Computed values

According to r2SCAN meta-GGA, ZnNi3 (No. 221) (in the Ni3Al lattice) (remark: without LO-TO splitting) has a maximum zone-center phonon frequency (no LO-TO splitting) of 286 cm-1.
At the PET-OMat-S (machine-learned potential) level, CaAg5 (F-43m) (remark: without LO-TO splitting) shows a maximum zone-center phonon frequency (no LO-TO splitting) of 226 cm-1.
According to DFT (PBEsol), ZnAuLaCa (No. 216) (remark: without LO-TO splitting) has a maximum zone-center phonon frequency (no LO-TO splitting) of 173 cm-1.
At the DFT (PBEsol) level, Al3In2As2Sb3 (No. 160) (-4.5% (0001) biaxial strain, out-of-plane dimension fixed) (remark: without LO-TO splitting) shows a maximum zone-center phonon frequency (no LO-TO splitting) of 388 cm-1.
According to HSE06 hybrid DFT, Ga3AgAs2Se2 (No. 115) ((110) biaxial strain, ε = -1.2%) (remark: without LO-TO splitting) has a maximum zone-center phonon frequency (no LO-TO splitting) of 283 cm-1.
At the GFN1-xTB (tight binding) level, AlGaIn2P4 (No. 6) (uniaxial [010] strain of -1%) (remark: without LO-TO splitting) shows a maximum zone-center phonon frequency (no LO-TO splitting) of 381 cm-1.
At the r2SCAN meta-GGA level, alpha-VBiPbO5 (uniaxial [001] strain of -1.5%) (remark: without LO-TO splitting) shows a maximum zone-center phonon frequency (no LO-TO splitting) of 861 cm-1.
According to r2SCAN meta-GGA, NiMoHf2 (No. 123) (in the Hf2MoPd lattice) (remark: doubtful: differences from other cells or methods may come from unequal k-meshes, smearings or other settings; without LO-TO splitting) has a maximum zone-center phonon frequency (no LO-TO splitting) of 189 cm-1.
According to r2SCAN meta-GGA, Au2As (No. 225) (remark: without LO-TO splitting) has a maximum zone-center phonon frequency (no LO-TO splitting) of 94 cm-1.
According to PBEsol+D3, cadmium stannate (No. 55) ([001]–[010] shear strain: +3.6%) (remark: without LO-TO splitting) has a maximum zone-center phonon frequency (no LO-TO splitting) of 588 cm-1.
At the DFT (PBEsol) level, SrAuF5 (P-1) (on the lattice of CaAuF5) (remark: without LO-TO splitting) shows a maximum zone-center phonon frequency (no LO-TO splitting) of 598 cm-1.
According to DFT (PBEsol), MgSnN2 (I-42d) (remark: without LO-TO splitting) has a maximum zone-center phonon frequency (no LO-TO splitting) of 639 cm-1.